First-principles data

amorphous LaAlO3 network, reaction La-O + CH3OH → La-OCH3 + H-O of one molecule with one La-O bond, barrier top at a typical 2.68 Å bond, attacked La 6-fold coordinated by O, leaving O bound to 1 Al and 3 La at 92°, 100° and 141° to the bond; r²SCAN+rVV10 (remark: a learned potential made the glass; other bonds change too; the attacked bond doesn't fully break); net Bader charge of the lanthanum atom under attack 2.15 e; net Bader charge on the departing O -1.50 e; Bader charge of the molecule-derived O -1.26 e; transferred-H Bader charge 0.62 e
amorphous La2Si2O7 network, reaction La-O + HCl → La-Cl + H-O of one molecule with one La-O bond, at one 2.16 Å La–O bond chosen for a low-energy product, with the attacked La bonded to 6 O and the leaving O bonded to 3 La at 127° and 138° to the bond, in the product; r²SCAN+rVV10 (remark: a learned potential made the glass; other bonds change too; the molecule falls apart with no barrier; the attacked bond doesn't fully break); net Bader charge of the lanthanum atom under attack 2.21 e; net Bader charge on the departing O -1.33 e; Bader charge of the molecule-derived Cl -0.75 e; transferred-H Bader charge 0.61 e